Ru(PF3)4/RuAl(100) (Al-terminated); optB88-vdW//rev-vdW-DF2 (remark: the same calculation in rev-vdW-DF2 missed its lab check; some starts fell apart, so it may be short-lived); E_f (vs. Ru(s), HF(g), PH3(g), H2(g)): -10.43 eV
CCCC on the silicon-terminated IrSi(011) surface, Miller index referred to axes b < a < c; RPBE//rev-vdW-DF2 (remark: the same calculation in rev-vdW-DF2 missed its lab check); formation energy relative to CH4(g) and H2(g): 9.24 eV
O-O dimer formed by self-trapped holes (peroxide, defect charge +2) in an amorphous oxide with cation ratio In:Ga:Zn = 1:3:2, on atoms within a few Å of an O site at the top of the valence band, originally bonded to Ga at 1.91 Å, Zn at 1.94 Å, In at 2.02 Å, Fermi level at the conduction band minimum, against the perfect film; HISS (remark: a learned potential made the glass; not checked against measurements, and a related check on crystals missed; one site in one model); formation energy in charge state +2: 5.72 eV
Cl_O in amorphous In-Ga-Zn-O (In:Ga:Zn = 2:3:1), for EF at the conduction band minimum and ½Cl2 and ½O2 reservoirs, at the oxygen site formerly bound to gallium at 1.84 and 1.85 Å and indium at 2.16 Å; DFT-r2SCAN (remark: a learned potential made the glass; not checked against measurements; one site in one model; the ion has left its site, so it's more like an interstitial near a neutral vacancy); formation energy in charge state -1: 3.01 eV
Mo(111) with adsorbed CHC; r2SCAN+rVV10//rev-vdW-DF2 (remark: the same calculation in rev-vdW-DF2 missed its lab check); formation energy relative to CH4(g) and H2(g): 1.42 eV
Ta(N(CH3)2)N adsorbed on N-terminated ε-TaN(10-11); optB88-vdW//rev-vdW-DF2 (remark: the same calculation in rev-vdW-DF2 missed its lab check); E_f (vs. Ta(s), CH4(g), NH3(g), H2(g)): -0.76 eV
Ru(PF3)4 adsorbed on Ru(0001) precovered with 3.8 N per nm², 1.59 nm² cell; r2SCAN+rVV10//rev-vdW-DF2 (remark: the same calculation in rev-vdW-DF2 missed its lab check on clean surfaces; an adsorbed state may be short-lived); E_f (vs. Ru(s), HF(g), PH3(g), H2(g)): -10.60 eV; coverage-induced change in adsorption energy from the clean surface (positive if weaker): 0.49 eV
CH2CCH adsorbed on W(110); RPBE//rev-vdW-DF2 (remark: the same calculation in rev-vdW-DF2 missed its lab check); formation energy relative to CH4(g) and H2(g): 2.26 eV
CH3C(CH2)(CH3)N/Mo5Si3(110) (Si-terminated); optB88-vdW//rev-vdW-DF2 (remark: the same calculation in rev-vdW-DF2 missed its lab check); formation energy E_f with respect to gaseous CH4, NH3 and H2: 1.94 eV
nickel monosilicide (space group No. 62), neutral vacant Ni site (Va_{Ni}); PBEsol on r2SCAN geometries (remark: not checked against measurements); formation energy relative to bulk Ni: 2.07 eV
Ni(111) with adsorbed CH3N(C)CH2CN(CH)CH3; rev-vdW-DF2 (remark: this method missed its lab check); formation energy E_f with respect to gaseous CH4, NH3 and H2: 6.76 eV
Ir(111) with adsorbed CH2C(CH2)OH; r2SCAN+rVV10//rev-vdW-DF2 (remark: the same calculation in rev-vdW-DF2 missed its lab check); formation energy E_f with respect to gaseous CH4, H2O and H2: 2.12 eV
cyclo[CH(SiCl)CHCHCHCH] adsorbed on Sc/Si-terminated ScSi(010) (axes c < a < b); optB88-vdW//rev-vdW-DF2 (remark: the same calculation in rev-vdW-DF2 missed its lab check; the program warned about an electronic state; some starts fell apart, so it may be short-lived); formation energy w.r.t. HCl(g) + SiH4(g) + CH4(g) + H2(g): 4.43 eV
an interstitial O2 molecule in amorphous InGaZnO4 of low density (5.53 g/cm³), at a site beside a void where it rests at charge 0 as a triplet O2 molecule, with O bonded to no metal, and O bonded to no metal, Fermi level at the conduction band minimum, against O2 gas; HSE06 (relaxed in HSE06) (remark: a learned potential made the glass; not checked against measurements, and a related check on crystals missed; without dispersion; one site in one model); formation energy in charge state 0: 0.09 eV; formation energy in charge state -1: 0.19 eV; formation energy in charge state -2: -0.18 eV
oxygen vacancy (V_O) close to the interface between amorphous Al2O3 and amorphous InGaZnO4, 3-coordinated site (all Al) in a-Al2O3, 4.2 Å away from interface 2, EF at the top of the a-InGaZnO4 valence band, μ set by molecular O2; HISS (remark: one site in one model; not converged with the cell's size; a lower structure may be missing; not checked against measurements); defect formation energy in charge state +2: -3.93 eV
F_O in amorphous In-Ga-Zn-O (In:Ga:Zn = 1:2:1), mean over 3 sites with 1 In + 1 Ga + 1 Zn around the defect's anion, Fermi level at the conduction band minimum, against ½F2 and ½O2; DFT-HSE06 (remark: a learned potential made the glass; not checked against measurements); formation energy in charge state +1: -0.58 eV
Al(N(CH3)2) adsorbed on Al-terminated Al3Ti(110); r2SCAN+rVV10//rev-vdW-DF2 (remark: the same calculation in rev-vdW-DF2 missed its lab check); E_f (vs. Al(s), CH4(g), NH3(g), H2(g)): 1.19 eV
hydrogen interstitial close to the amorphous Al2O3/amorphous SiO2 interface, 0.3 Å from interface 2 in a-SiO2, bonded to 1 O for q = +1 and to 1 Al for q = -1, EF at the VBM of a-Al2O3, relative to H2 molecules; DFT-r2SCAN (remark: one site in one model; the H stays a proton, with its electrons on the stack's own atoms; not checked against measurements); defect formation energy in charge state 0: 1.89 eV
Rh(cyclo[CH2CHCHCHCHCH]) adsorbed on Rh(111); rev-vdW-DF2 (remark: this method missed its lab check); formation energy referenced to solid Rh and gas-phase CH4 and H2: 5.64 eV
SiH2N(CH3)2 adsorbed on Si-terminated tetragonal WSi2(112); r2SCAN+rVV10//rev-vdW-DF2 (remark: the same calculation in rev-vdW-DF2 missed its lab check); formation energy w.r.t. CH4(g) + NH3(g) + SiH4(g) + H2(g): -0.09 eV
interstitial O near the interface of amorphous Al2O3 on amorphous InGaZn4O7, 0.3 Å into the amorphous Al2O3 from interface 2, bonded to 1 Al + 1 O at charge 0, bonded to 2 Al + 1 Ga at charge -2, Fermi level at the VBM of amorphous InGaZn4O7, against O2 molecules; DFT-r2SCAN (remark: one site in one model; not checked against measurements); defect formation energy in charge state 0: 0.52 eV
Cl on O's site in amorphous In-Ga-Zn oxide (In:Ga:Zn = 1:3:6), at an O site originally bonded to In at 2.12 Å, Zn at 2.15 Å, In at 2.29 Å, In at 2.41 Å, Fermi level at the conduction band minimum, against ½Cl2 and ½O2; DFT-HSE06 (remark: a learned potential made the glass; not checked against measurements; one site in one model); formation energy in charge state -1: 0.43 eV
Ta(CH3)2 adsorbed on Al-terminated Al3Ta(110); RPBE//rev-vdW-DF2 (remark: the same calculation in rev-vdW-DF2 missed its lab check); formation energy referenced to solid Ta and gas-phase CH4 and H2: 2.28 eV
Co/Si-terminated CoSi(100) with adsorbed CH3NC(CH3)NCH; r2SCAN+rVV10//rev-vdW-DF2 (remark: the same calculation in rev-vdW-DF2 missed its lab check; the slab's lower magnetic state isn't used); formation energy E_f with respect to gaseous CH4, NH3 and H2: 4.24 eV